First-principles data

Mn$_{5}$Si$_{3}$B(11$\bar{2}$2) surface (P6$_{3}$/mcm), slab: large
functional: learned potential, on a structure that it relaxed and DFT didn't
adsorption energy of C by a learned potential, on a structure that it relaxed and DFT didn't: 2.37 eV
adsorption energy of O by a learned potential, on a structure that it relaxed and DFT didn't: -0.90 eV
adsorption energy of C less that of O by a learned potential, on a structure that it relaxed and DFT didn't: 3.27 eV

ordered SnTe$_{0.5}$Se$_{0.5}$ (P2$_{1}$/c)
functional: r²SCAN+rVV10
formation energy: -0.4 eV/atom

Ta$_{4}$Pt$_{4}$C$_{3}$ (P$\bar{3}$m1), treated as non-magnetic
functional: r²SCAN
theoretical band gap: 0.0 eV

CsIr$_{2}$Al$_{9}$ (P6/mmm)
functional: r²SCAN
volume: 20 Å³/atom

Zn$_{4}$B$_{6}$O$_{13}$ (I$\bar{4}$3m)
functional: HSE06 with spin-orbit coupling where it matters, at 300 K
density-of-states mass of the electrons in HSE06: 0.65 mₑ

NbAg (Cmme)
functional: r²SCAN
formation energy: 0.1 eV/atom

NiZn$_{3}$(110) surface (I4/mmm), treated as non-magnetic
functional: r²SCAN
surface energy: 1.4 J/m2

LiAl$_{7}$Ta$_{16}$O$_{48}$ (Fmmm)
functional: r²SCAN
shear modulus: 122 GPa
Young's modulus: 312 GPa

LiNi$_{2}$O$_{4}$ spinel
functional: r²SCAN
density: 4.87 g/cm³
energy above competing phases: 20 meV/atom
cohesive energy: 4.50 eV/atom
states at Fermi level: 0.47 per eV per atom

Li9Ag3As4 (I-42m), interstitial H
functional: r²SCAN+rVV10, against HSE06's band edges
defect's donor level, below the conduction-band bottom: 1.07 eV
defect's acceptor level, above the valence-band top: 0.01 eV
defect's deepest level, from the nearer band edge: 0.01 eV
formation energy of interstitial H⁺ at the valence-band top: 1.64 eV

NaAlTe$_{2}$ (Pna2$_{1}$)
functional: r²SCAN+rVV10
magnetic moment: 0.0 μB/atom

Ni$_{12}$Ga$_{4}$B (P4/mmm)
functional: GGA-PBEsol
volume: 11 Å³/atom

KNbSe$_{2}$ (P6$_{3}$/mmc)
functional: r²SCAN+rVV10
shear modulus: 43 GPa
Young's modulus: 106 GPa

Zn15Co16SiO48 (P1)
functional: HSE
largest atomic moment: 0.87 μB
magnetisation: 0.00 T
lead of parallel spins over the best other order: -5 meV per magnetic atom

Pt$_{14}$CuGe (R3m)
functional: GGA-PBEsol
density: 20.09 g/cm³
energy above competing phases: 35 meV/atom
states at Fermi level: 1.23 per eV per atom

SrThO$_{3}$ (strontium thorate) (R3c), neutral missing oxygen atom (VO)
functional: r²SCAN
change of the net moment by a vacancy: 0.00 μB